DFT results

- hexagonal diamond Si in P63/mmc: Stillinger-Weber (force field) transverse speed of sound in a polycrystal 4.538 km/s, elastic Debye temperature 555.4 K; vs experiment: Si (Fd-3m): transverse speed of sound 5.39 km/s (single crystal); Si (diamond, Fd-3m): Debye temperature 650 K (0 K)
- AlIn3O6 in R32, R3 order with 38% unlike pairs: SevenNet-0 (machine-learned potential) transverse speed of sound in a polycrystal 3.091 km/s, elastic Debye temperature 450.0 K